formula & symmetry & case & functional & remark & result \\
\hline
OsAl & Pm-3m & Br trapped at a vacancy of Al, Br next to 8 Os and 6 Al & r²SCAN+rVV10 on rescaled r²SCAN geometries & not checked against measurements; the small cell strains the interstitial, raising its energy; the lone vacancy reconstructs, with one Os atom moved from its own site to a site of Al & E_b of interstitial Br to the vacancy (no ZPE, E_b > 0 for attraction) 6.09 eV; energy released when the vacancy captures an interstitial Br atom (positive if exothermic, with r²SCAN zero-point correction) 6.12 eV \\
WC & P-6m2 & Br trapped at a vacancy of C, Br next to 6 W and 8 C & r2SCAN meta-GGA & not checked against measurements; the small cell strains the interstitial, raising its energy & E_b of interstitial Br to the vacancy (no ZPE, E_b > 0 for attraction) 7.57 eV; interstitial Br–vacancy binding energy including zero-point energy (positive = attractive) 7.56 eV \\
tetragonal titanium trialuminide & I4/mmm & bound Br–vacancy pair, with the vacancy on the Ti site,, 3 Ti and 9 Al around Br, with one Al hop giving V_Al + Al_Ti & PBEsol on rescaled r²SCAN geometries & not checked against measurements & E_b of interstitial Br to the vacancy (no ZPE, E_b > 0 for attraction) 3.71 eV; energy released when the vacancy captures an interstitial Br atom (positive if exothermic, with r²SCAN zero-point correction) 3.71 eV \\
orthorhombic titanium disilicide & Cmcm & bound Br–vacancy pair, with the vacancy on the Si site,, most favorable of the nonequivalent Si sites, Br surrounded by 4 Ti and 8 Si atoms & PBEsol on rescaled r²SCAN geometries & not checked against measurements; the lowest interstitial has a host atom off its site, which may take a high barrier to reach; includes the vacancy's move to another kind of site & E_b of interstitial Br to the vacancy (no ZPE, E_b > 0 for attraction) 5.43 eV; energy released when the vacancy captures an interstitial Br atom (positive if exothermic, with r²SCAN zero-point correction) 5.42 eV \\